DFT results

HSE06 on r2SCAN geometries run on non-crystalline Ga-Zn oxide of metal composition Ga:Zn = 2:1, Ga atom (bonded to 5 O; to 4 O without the defect; 2.41 Å from the defect) at interstitial H (charge -1; as a hydroxyl; nearest metals Ga at 2.4 Å, Zn at 2.5 Å, Zn at 3.1 Å, Ga at 3.1 Å and Zn at 3.2 Å) (remark: such values missed their lab check; a learned potential made the glass; it may ionize in a larger cell; metals trap two of the electrons) finished: quadrupole coupling C_Q of ⁷¹Ga = 14.5 MHz
LAK on r2SCAN geometries run on amorphous In-Ga-Zn-O (In:Ga:Zn = 2:3:1), Ga atom (bonded to 5 O at 1.83 to 2.04 Å), defect-free, quenched sample 5 (remark: such values missed their lab check; a learned potential made the glass) finished: quadrupole coupling C_Q of ⁷¹Ga = -13.3 MHz
HSE06 on r2SCAN geometries run on amorphous In-Ga-Zn oxide (In:Ga:Zn = 1:4:1), Ga atom (bonded to 5 O; to 4 O without the defect; 3.58 Å from the defect) at an O vacancy (charge 0; the missing O was bonded to 1 In, 1 Ga and 1 Zn; nearest metals Ga at 1.5 Å, In at 1.6 Å, Zn at 2.2 Å, Ga at 3.3 Å and Ga at 3.6 Å) (remark: such values missed their lab check; a learned potential made the glass) finished: quadrupole coupling C_Q of ⁷¹Ga = -23.1 MHz
r²SCAN run on Ga2O3 with an amorphous structure, Ga atom (bonded to 4 O; to 5 O without the defect; 3.84 Å from the defect) at an O vacancy (charge 0; the missing O was bonded to 4 Ga; nearest metals Ga at 1.2 Å, Ga at 1.7 Å, Ga at 2.2 Å, Ga at 2.5 Å and Ga at 3.5 Å) (remark: such values missed their lab check; a learned potential made the glass) finished: quadrupole coupling C_Q of ⁷¹Ga = 22.8 MHz, field-gradient asymmetry η = 0.56
HSE06 on r2SCAN geometries run on non-crystalline Ga-Zn oxide of metal composition Ga:Zn = 5:1, Ga atom (bonded to 5 O; 3.34 Å from the defect) at an O vacancy (charge +2; the missing O was bonded to 2 Ga and 1 Zn; nearest metals Zn at 2.2 Å, Ga at 2.4 Å, Ga at 2.9 Å, Zn at 3.3 Å and Ga at 3.3 Å) (remark: such values missed their lab check; a learned potential made the glass; includes a lasting rearrangement of the glass) finished: quadrupole coupling C_Q of ⁷¹Ga = -7.7 MHz
HSE06 on r2SCAN geometries run on non-crystalline In-Ga oxide of metal composition In:Ga = 1:5, Ga atom (bonded to 5 O; 3.91 Å from the defect) at interstitial H (charge -1; as H on metal; nearest metals Ga at 1.6 Å, Ga at 2.1 Å, In at 2.9 Å, Ga at 3.0 Å and Ga at 3.0 Å) (remark: such values missed their lab check; a learned potential made the glass; usually not the lowest form at this charge) finished: quadrupole coupling C_Q of ⁷¹Ga = 13.9 MHz
LAK on r2SCAN geometries run on non-crystalline In-Ga oxide of metal composition In:Ga = 1:2, Ga atom (bonded to 4 O; 3.02 Å from the defect) at interstitial H (charge +1; as a hydroxyl; nearest metals Ga at 2.3 Å, Ga at 2.4 Å, In at 2.8 Å, Ga at 3.0 Å and Ga at 3.0 Å) (remark: such values missed their lab check; a learned potential made the glass) finished: quadrupole coupling C_Q of ⁷¹Ga = -10.7 MHz
r²SCAN run on amorphous In-Ga-Zn-O (In:Ga:Zn = 3:2:1), Ga atom (bonded to 5 O; 3.54 Å from the defect) at an O vacancy (charge 0; the missing O was bonded to 1 In and 2 Ga; nearest metals Ga at 1.5 Å, In at 1.9 Å, Ga at 2.2 Å, Ga at 3.4 Å and Ga at 3.5 Å) (remark: such values missed their lab check; a learned potential made the glass) finished: quadrupole coupling C_Q of ⁷¹Ga = 12.2 MHz, field-gradient asymmetry η = 0.82
LAK on r2SCAN geometries run on non-crystalline Ga-Zn oxide of metal composition Ga:Zn = 1:1, Ga atom (bonded to 4 O; 3.89 Å from the defect) at interstitial H (charge -1; as H on metal; nearest metals Zn at 1.6 Å, Zn at 1.7 Å, Ga at 3.2 Å, Ga at 3.2 Å and Ga at 3.5 Å) (remark: such values missed their lab check; a learned potential made the glass; usually not the lowest form at this charge; includes a lasting rearrangement of the glass) finished: quadrupole coupling C_Q of ⁷¹Ga = 15.5 MHz